compound  symmetry  case  functional  result
PtNi2Si4  R-3m  at 6 GPa  HSEsol  DOS within ~0.2 eV of EF 0.201 states/eV per atom
ZrSnS2Te2  P3m1  -0.75% uniaxial strain along [11-20]  rVV10  DOS within ~0.2 eV of EF 0.283 states/eV per atom; strain energy 0.355 meV atom⁻¹; σ (uniaxial, tension positive) -0.475 GPa
Pt2Al3  I4/mmm  -  PBEsol+SOC  DOS within ~0.2 eV of EF 0.257 states/eV per atom
hexagonal S4TaW  P-6m2  -  r2SCAN+rVV10  DOS within ~0.2 eV of EF 0.377 states/eV per atom
tetragonal ordered Zn0.5Cd0.5O  P4/mmm  +1.2% [001] uniaxial strain  r2SCAN  DOS within ~0.2 eV of EF 0.041 states/eV per atom; strain energy 0.716 meV atom⁻¹; σ (uniaxial, tension positive) 1.637 GPa
tetragonal Ba2RuS6Sr  I4/m  -  optB86b-vdW  DOS within ~0.2 eV of EF 0.561 states/eV per atom; spin polarization near the Fermi level -15.63 %; largest single-site spin moment (m_max) 0.221 μB
ZrRhPdAl  F-43m  -  r2SCAN  DOS within ~0.2 eV of EF 0.639 states/eV per atom; mean Fermi speed 4.239 10⁵ m/s; direction-averaged Drude plasma frequency 4.309 eV; ⟨ρλ⟩ (orientational average) 11.48 10⁻¹⁶ Ω m²
tetragonal BaCu2Mg2  I4/mmm  -  HSE06  DOS within ~0.2 eV of EF 0.462 states/eV per atom